Within r2SCAN+rVV10//rev-vdW-DF2, MoO(CH$_{3}$)_ads on molybdenum (110) (remark: the same calculation in rev-vdW-DF2 missed its lab check) is found to have a ΔE$_{form}$ (ref. Mo(s), CH$_{4}$(g), H$_{2}$O(g), H$_{2}$(g)) of -0.62 eV. O interstitial in amorphous InGaZnO$_{4}$ (at a site where it rests at charge 0 as a peroxide ion, with O bonded to Ga at 1.94 Å, In at 2.21 Å, and O bonded to In at 2.10 Å, Zn at 2.17 Å, Fermi level at the conduction band minimum, against ½O2) was studied in DD-PBE0 (remark: a learned potential made the glass; not checked against measurements, and a related check on crystals missed; a single hole may be bound too weakly; one site in one model), where its formation energy at charge -1 equals -0.30 eV. Within rev-vdW-DF2, CCHCHCH(C)O_ads on ruthenium (10-11) (remark: this method missed its lab check) is found to have a ΔE$_{form}$ with CH$_{4}$, H$_{2}$O and H$_{2}$ gases as the energy reference of 4.59 eV.